Task: estimate the r2SCAN result for HKNO₂P in R3̄.
Answer: shear modulus G 19 GPa and E-modulus 49 GPa

Task: estimate the r2SCAN+rVV10 result for Li₂Mg₃Si₂ in R3̄m.
Answer: shear modulus G 38 GPa and E-modulus 92 GPa

Q: What does r2SCAN+rVV10 give for As₂Cl₉Cs₃ in P3̄m1?
A: The shear modulus G is 11 GPa and the E-modulus is 26 GPa.

Q: What does r2SCAN+rVV10 give for LaVGe3 in P63/mmc?
A: The shear modulus G is 71 GPa and the E-modulus is 170 GPa.

Task: estimate the r2SCAN+rVV10 result for Bi₃Cs₄Tl in P2₁/c.
Answer: shear modulus G 7 GPa and E-modulus 17 GPa

Q: What does r2SCAN+rVV10 give for Ca2Ti3O8 in C2/m?
A: The shear modulus G is 59 GPa and the E-modulus is 155 GPa.

Task: estimate the r2SCAN result for Mg₂NiO₃ in C2/m.
Answer: shear modulus G 124 GPa and E-modulus 304 GPa

Q: What does r2SCAN give for BiGd₇Nb₈O₃₂ in C2?
A: The shear modulus G is 58 GPa and the E-modulus is 154 GPa.

Q: What does r2SCAN give for CeSiO4 in I41/amd?
A: The shear modulus G is 62 GPa and the E-modulus is 165 GPa.

Task: estimate the r2SCAN result for NbMnSi in P-62m.
Answer: shear modulus G 109 GPa and E-modulus 267 GPa

Task: estimate the r2SCAN+rVV10 result for Bi₃La₇N₂ in I4/mmm.
Answer: shear modulus G 32 GPa and E-modulus 81 GPa

Q: What does r2SCAN give for Sr₅Tl₃ in I4/mcm?
A: The shear modulus G is 11 GPa and the E-modulus is 29 GPa.

Q: What does r2SCAN give for Co₆CrGa₅ in Cmmm?
A: The shear modulus G is 92 GPa and the E-modulus is 237 GPa.

Task: estimate the r2SCAN result for Ru2VSi in Fm-3m.
Answer: shear modulus G 149 GPa and E-modulus 378 GPa

Q: What does r2SCAN give for IrMnSi in Pnma?
A: The shear modulus G is 92 GPa and the E-modulus is 235 GPa.

Q: What does r2SCAN give for Cd2V2O7 in Fd-3m?
A: The shear modulus G is 98 GPa and the E-modulus is 252 GPa.